Compound & Case & Theory & Remark & Core-level Y 3d5/2 binding energy (from the vacuum level of the adsorbate-free surface, calibrated to one measured line) [eV] \\
\hline
hydroxylated bixbyite Y2O3(111), with 3.1 bridging OH per nm² & surface Y atom (bonded to 5 O, and to Cl of the adsorbate; 1.5 Å below the adsorbate-free surface's top heavy atom) beside reacted MoO2Cl2 (split into ClMoO2 (on O and Y) and Cl (on Y)), coverage 0.52 per nm² & r²SCAN ΔSCF on r²SCAN+rVV10 geometries & its lab check passed, but had no case like this; its calibration, in a metal, may not carry over; other products may be lower; less sure for a transition metal in a compound & 160.41 \\